First-principles data

Compound & Space group & Theory & Calculated E$_{onset}$ − E$_{g}$ [eV] & Optical absorption edge at 10 μm⁻¹ (direct transitions only) [eV] & Direct-transition absorption coefficient α(589 nm) [per μm] & Ideal solar conversion efficiency of a 0.5 micron thick PV cell without phonon-assisted absorption [%] \\
\hline
Pd$_{4}$Ti$_{3}$Sb$_{4}$ & I$\bar{4}$2m & r2SCAN shifted to the HSE06 gap & 0.38 & 1.56 & 60 & 21.6 \\
TeSe$_{2}$ & R$\bar{3}$m & r2SCAN+rVV10 shifted to the HSE06 gap & 0.44 & 1.25 & 45 & 8.5 \\
ScCa$_{2}$LiSe$_{4}$ & P2/m & r2SCAN shifted to the HSE06 gap & 1.25 & 3.22 & 0.30 & 9.7 \\
Bi$_{3}$NaO$_{4}$At$_{2}$ & Amm2 & r2SCAN shifted to the HSE06 gap & 0.54 & 2.76 & 0.00 & 11.2 \\
IrLa$_{6}$Br$_{10}$ & P$\bar{1}$ & r2SCAN+rVV10 shifted to the HSE06 gap & 0.09 & 1.29 & 12 & 13.5 \\
SnMn$_{2}$CeO$_{6}$ & R3 & r2SCAN+U shifted to the HSE06 gap & 0.15 & 2.70 & 0.00 & 10.3 \\
RuTlNaF$_{6}$ & P312 & r2SCAN shifted to the HSE06 gap & 0.08 & 4.64 & 0.00 & 5.6 \\
K4CePu3S8 & R-3m & r2SCAN+rVV10 shifted to the HSE06 gap & 0.00 & 3.08 & 0.00 & 12.4 \\
Ti$_{2}$ThNa$_{3}$Te$_{6}$ & C2/m & r2SCAN+rVV10 shifted to the HSE06 gap & 0.17 & 1.04 & 1.7 & 21.6 \\
Ba2MnMoO6 & R-3m & r2SCAN+U shifted to the HSE06 gap & 0.15 & 2.26 & 3.1 & 20.0 \\
Ba3(BO3)As & P63/mmc & r2SCAN shifted to the HSE06 gap & 0.33 & 2.95 & 0.00 & 9.9 \\
MgCa$_{2}$AsP & Cmc2$_{1}$ & r2SCAN shifted to the HSE06 gap & 0.22 & 3.00 & 0.00 & 14.4 \\
IBr & Cmcm & r2SCAN+rVV10 shifted to the HSE06 gap & 0.22 & 2.94 & 0.00 & 11.2 \\
C$_{12}$H$_{16}$N$_{6}$O$_{6}$ & P2$_{1}$/c & r2SCAN+rVV10 shifted to the HSE06 gap & 0.22 & 3.30 & 0.00 & 2.3 \\
HfAg$_{2}$S$_{3}$ & C2/m & r2SCAN shifted to the HSE06 gap & 0.21 & 2.66 & 0.041 & 15.9 \\
MgNb2Rh3Bi3 & Cc & r2SCAN shifted to the HSE06 gap & 0.22 & 1.73 & 31 & 27.1 \\
HgGe$_{2}$S$_{4}$ & I4/m & r2SCAN+rVV10 shifted to the HSE06 gap & 0.06 & 3.01 & 1.0 & 18.4 \\
C$_{18}$H$_{10}$F$_{2}$N$_{2}$O$_{4}$ & P$\bar{1}$ & r2SCAN+rVV10 shifted to the HSE06 gap & 0.12 & 2.70 & 0.00 & 15.7 \\
Sr4Bi6Se13 & P21/m & r2SCAN+rVV10 shifted to the HSE06 gap & 0.04 & 1.95 & 14 & 25.5 \\
CuMnFeO4 & P4122 & r2SCAN+U shifted to the HSE06 gap & 0.04 & 1.04 & 35 & 23.2 \\
USc$_{2}$Tl$_{3}$Se$_{6}$ & C2/m & r2SCAN+rVV10 shifted to the HSE06 gap & 0.10 & 1.46 & 8.3 & 30.0 \\
URbI$_{4}$ & C2/m & r2SCAN+rVV10 shifted to the HSE06 gap & 0.02 & 3.20 & 0.00 & 15.6 \\
Na3EuBr6 & R3 & r2SCAN+rVV10 shifted to the HSE06 gap & 0.08 & 1.63 & 9.0 & 29.1 \\
Ag$_{2}$SiS$_{3}$ & Cc & r2SCAN shifted to the HSE06 gap & 0.26 & 3.47 & 0.00 & 8.2 \\